Calculated properties

diamond cubic Si, substitutional niobium impurity (Nb_Si), charge 0, spin 1/2, about D2d symmetry, nucleus: Si with 4 Si at 2.35 to 2.36 Å, 7.7 Å from the atom with the most spin, mean of 8 alike; DFT-HSE06 (remark: the isotropic part lacks core polarization); principal ²⁹Si hyperfine value (smallest in size) -0.84 MHz; principal ²⁹Si hyperfine value (middle in size) -1.01 MHz; principal ²⁹Si hyperfine value (largest in size) -1.08 MHz
4H-SiC (space group P63mc), B on Si's site next to B on Si's site, 4H polytype, charge -1, spin 1/2, on the hexagonal site of Si and the hexagonal site of Si, about C1 symmetry, nucleus: Si with 4 C at 1.87 to 1.90 Å, 1.87 Å from the atom with the most spin, mean of 2 alike; DFT-HSE06 (remark: the isotropic part lacks core polarization); principal ²⁹Si hyperfine value (smallest in size) 26.2 MHz; principal ²⁹Si hyperfine value (middle in size) 27.7 MHz; principal ²⁹Si hyperfine value (largest in size) 29.8 MHz
β-Si3N4 (space group P63/m), As on N's site, charge -1, spin 1/2, on the N site with 3 Si at a mean 1.74 Å, about C1 symmetry, nucleus: Si with 4 N at 1.70 to 1.73 Å, 4.75 Å from the atom with the most spin; DFT-HSE06 (remark: this charge is never the stable one; the isotropic part lacks core polarization); principal ²⁹Si hyperfine value (smallest in size) -67.1 MHz; principal ²⁹Si hyperfine value (middle in size) -67.3 MHz; principal ²⁹Si hyperfine value (largest in size) -77.5 MHz
alpha-quartz SiO2 (space group P3221), magnesium on the silicon site (Mg_Si), charge -1, spin 1/2, about C1 symmetry, nucleus: Si with 4 O at 1.56 to 1.64 Å, 3.65 Å from the atom with the most spin; DFT-HSE06 (remark: HSE06, which gave the structure, may spread the hole too far; the isotropic part lacks core polarization); principal ²⁹Si hyperfine value (smallest in size) 0.35 MHz; principal ²⁹Si hyperfine value (middle in size) 1.10 MHz; principal ²⁹Si hyperfine value (largest in size) 1.15 MHz
tetragonal HfSiO4 (space group I41/amd), oxygen-site vacancy neighboring interstitial hydrogen (V_O–H_i), charge -2, spin 1/2, about C1 symmetry, nucleus: Si with 4 O at 1.58 to 1.64 Å, 3.23 Å from the atom with the most spin; DFT-HSE06 (remark: the isotropic part lacks core polarization); principal ²⁹Si hyperfine value (smallest in size) -12.7 MHz; principal ²⁹Si hyperfine value (middle in size) -13.1 MHz; principal ²⁹Si hyperfine value (largest in size) -15.9 MHz
zinc-blende Si0.5Ge0.5 (space group F-43m), boron on the germanium site neighboring interstitial hydrogen (B_Ge–H_i), an ordered alloy, charge -1, spin 1/2, about C3v symmetry, nucleus: Si with 4 Ge at 2.40 to 2.41 Å, 6.79 Å from the atom with the most spin, mean of 3 alike; DFT-HSE06 (remark: this charge is never the stable one; probably depends on the cell's size; rough, as it's sensitive to the k-mesh; the isotropic part lacks core polarization); principal ²⁹Si hyperfine value (smallest in size) -8.82 MHz; principal ²⁹Si hyperfine value (middle in size) -8.82 MHz; principal ²⁹Si hyperfine value (largest in size) -8.90 MHz
sinoite (Si2N2O), oxygen-site vacancy neighboring a silicon-site vacancy (V_O–V_Si), charge 0, spin 1, about C1 symmetry, nucleus: Si with 1 O at 1.63 Å and 3 N at 1.69 to 1.74 Å, 1.69 Å from the atom with the most spin, the lower in isotropic coupling's size of 2 such; DFT-HSE06 (remark: the ground state is unsure; the isotropic part lacks core polarization); principal ²⁹Si hyperfine value (smallest in size) 12.9 MHz; principal ²⁹Si hyperfine value (middle in size) 16.7 MHz; principal ²⁹Si hyperfine value (largest in size) 16.8 MHz